{"compound": "SrCaSeS", "space_group": "R3m", "method": "HSE06+D3", "theoretical bandgap energy [eV]": 2.99}